DFT results

HfTiSe₄ [P2/m] by r2SCAN+rVV10 → occupation n_5d per Hf atom 2.7, occupation n_3d per Ti atom 2.6, centre of gravity of the occupied Ti 3d states with respect to the top of the valence band -3.00 eV, occupation n_4p per Se atom 4.5, centre of gravity of the occupied Se 4p states with respect to the top of the valence band -2.93 eV
C9H3FMn2O6 [C2/c] by r2SCAN+rVV10 → occupation n_3d per Mn atom 5.2, centre of gravity of the occupied Mn 3d states with respect to the top of the valence band -1.83 eV, occupation n_1s per H atom 0.6, centre of gravity of the occupied H 1s states with respect to the top of the valence band -6.39 eV, occupation n_2p per C atom 2.3, centre of gravity of the occupied C 2p states with respect to the top of the valence band -5.89 eV
Cs₂Li₂SrBr₆ [C2/m] by r2SCAN+rVV10 → occupation n_5p per Cs atom 6.0, centre of gravity of the occupied Cs 5p states with respect to the top of the valence band -6.46 eV, occupation n_4p per Br atom 5.8, centre of gravity of the occupied Br 4p states with respect to the top of the valence band -0.89 eV
TiNb₄Sn [Cmmm] by r²SCAN → occupation n_3d per Ti atom 2.9, centroid of the occupied Ti 3d PDOS (E_F = 0) -1.42 eV, occupation n_4d per Nb atom 4.3, centroid of the occupied Nb 4d PDOS (E_F = 0) -1.73 eV, occupation n_5s per Sn atom 1.3, centroid of the occupied Sn 5s PDOS (E_F = 0) -8.35 eV
EuTa₂O₆ [Pnma] by r²SCAN → occupation n_5d per Eu atom 0.8, centre of gravity of the occupied Eu 5d states with respect to the top of the valence band -6.36 eV, occupation n_4f per Eu atom 6.8, centre of gravity of the occupied Eu 4f states with respect to the top of the valence band -0.17 eV, occupation n_5d per Ta atom 2.3, centre of gravity of the occupied Ta 5d states with respect to the top of the valence band -7.27 eV
Nb12InSb3 [Pmmm] by r²SCAN → occupation n_5s per Sb atom 1.3, centroid of the occupied Sb 5s PDOS (E_F = 0) -10.55 eV, occupation n_5p per Sb atom 3.3, centroid of the occupied Sb 5p PDOS (E_F = 0) -4.13 eV
Ba₆S₅ [C2/m] by r2SCAN+rVV10 → occupation n_5p per Ba atom 6.0, centroid of the occupied Ba 5p PDOS (E_F = 0) -14.52 eV, occupation n_3p per S atom 5.5, centroid of the occupied S 3p PDOS (E_F = 0) -3.76 eV
C16H13Br2NO [P21/m] by r2SCAN+rVV10 → occupation n_2p per C atom 2.7, centre of gravity of the occupied C 2p states with respect to the top of the valence band -5.10 eV, occupation n_1s per H atom 0.6, centre of gravity of the occupied H 1s states with respect to the top of the valence band -5.69 eV, occupation n_2p per O atom 4.6, centre of gravity of the occupied O 2p states with respect to the top of the valence band -5.10 eV
TiVRhIn [F-43m] by r²SCAN → occupation n_3d per Ti atom 2.8, centre of gravity of the occupied Ti 3d states with respect to the top of the valence band -2.37 eV, occupation n_3d per V atom 3.9, centre of gravity of the occupied V 3d states with respect to the top of the valence band -2.02 eV, occupation n_4d per Rh atom 8.3, centre of gravity of the occupied Rh 4d states with respect to the top of the valence band -3.24 eV
PbHClF₂ [P2₁/m] by r²SCAN → occupation n_3p per Cl atom 5.5, centre of gravity of the occupied Cl 3p states with respect to the top of the valence band -1.09 eV, occupation n_2p per F atom 5.6, centre of gravity of the occupied F 2p states with respect to the top of the valence band -3.36 eV
NdNiGe₂ [Cmcm] by r²SCAN → occupation n_4p per Ge atom 2.9, centroid of the occupied Ge 4p PDOS (E_F = 0) -3.31 eV
YScMgIn [F-43m] by r²SCAN → occupation n_4d per Y atom 2.5, centroid of the occupied Y 4d PDOS (E_F = 0) -1.65 eV, occupation n_3d per Sc atom 1.8, centroid of the occupied Sc 3d PDOS (E_F = 0) -1.17 eV, occupation n_5s per In atom 1.2, centroid of the occupied In 5s PDOS (E_F = 0) -5.97 eV